Simulation summary

With RPBE, we obtain for Rh2Si in Pnma (Co2Si-type structure, axes b < a < c, in shear on (101) along [010], other stresses relaxed) (remark: the same calculation in r2SCAN missed its lab check) an ideal shear strength (ISS) taken as the first peak in true stress of 9.43 GPa.

With RPBE, we obtain for ZrSi2 in Cmcm (C49 structure, axes c < a < b, in shear on (010) along [100], other stresses relaxed) (remark: the same calculation in r2SCAN missed its lab check) an ideal shear strength (ISS) taken as the first peak in true stress of 13.7 GPa.

Calculations on an ordered alloy formed by replacing 1 out of every 8 In atoms with Be in InP in F$\bar{4}$3m, cubic (charge-neutral In$_7$BeP$_8$ cell with F$\bar{4}$3m symmetry, sheared on the (111) plane in the [11$\bar{2}$] direction, remaining stresses relaxed to zero) with DFT (r2SCAN) (remark: not checked against measurements; earlier instabilities weren't tested; the crystal gives way abruptly) yield an ideal shear strength (ISS) taken as the first peak in true stress of 4.94 GPa and a γ$_{eng}$ at τ$_{peak}$ of 39.4 %.

With DFT-PBEsol, we obtain for SnAu in P6$_3$/mmc, hexagonal (NiAs-type phase, under pure shear stress on (0001) along [2$\bar{1}$$\bar{1}$0]) (remark: the same calculation in r2SCAN missed its lab check; in r2SCAN an instability sets in before the peak) an ideal shear strength (ISS) taken as the first peak in true stress of 4.87 GPa.